Calculated properties

GGA-PBEsol gives a free-standing 2D crystal of RhPoBr an E_vac − E_CBM of 3.98 eV. r²SCAN predicts that a neutral Vac_Cs center in InCs₂Cl₅ (#107) (periodic cell with 32 atoms) has a total spin moment m_s of the cell of 0.999 Bohr magnetons and a maximum local spin moment of 0.053 Bohr magnetons. HSE06 gives a film, in (100) orientation, of GaPtCoTi (roughly 10 Å in thickness, outermost Ga sites occupied by Al) a calculated bandgap energy of 0.00 eV. HSE06 predicts that a neutral Vac_Pd center (next to 4 Mg and 8 Pd) in Pd₆TaMg (#123) (32-atom supercell, elemental reference states) (remark: doubtful: it includes the strain energy of another functional's geometry) has a defect formation enthalpy ΔH_f of 1.89 eV.